Simulation summary

crystal	space group	system	functional	phonon ⟨Γ/ω⟩ at room temperature (HSE06, BTE, modified mass for one element) [%]	proportion of lattice thermal conductivity due to interband phonon tunnelling at room temperature (Boltzmann transport, HSE06, modified mass for one element) [%]	relative contribution of four-phonon processes to the scattering of heat-carrying modes at room temperature, from the HSE06 Boltzmann transport equation with the atomic mass of one element modified [%]	phonon mean free path at 50% cumulative lattice thermal conductivity at room temperature (BTE, HSE06, one element's mass changed) [nm]
MgMnO2	R-3m	temperature: 300, grain: 20, mass of: Mn, mass: 24.3	Boltzmann equation in the hybrid HSE06, with Mn's mass set to 24.3	1.63	2.25	15.2	16.9
MnPtO4	P2/m	temperature: 300, mass of: Pt, mass: 55.0	Boltzmann equation in the hybrid HSE06, with Pt's mass set to 55	0.84	0.58	20.7	66.4
ZnMnSe2	I-42d	temperature: 300, mass of: Zn, mass: 184.0	Boltzmann equation in the hybrid HSE06, with Zn's mass set to 184	1.69	1.25	15.9	415.4
Na6Ni3Si34	R-3m	temperature: 300, mass of: Na, mass: 28.1	Boltzmann equation in the hybrid HSE06, with Na's mass set to 28.1	0.92	6.06	10.9	113.6
bunsenite (NiO)	-	temperature: 300, mass of: O, mass: 4.0	Boltzmann equation in the hybrid HSE06, with O's mass set to 4	1.13	0.17	9.8	163.5
Cu3In2CmO6	C2/m	temperature: 300, grain: 50, mass of: Cm, mass: 175.0	Boltzmann equation in the hybrid HSE06, with Cm's mass set to 175	2.13	3.28	9.1	58.1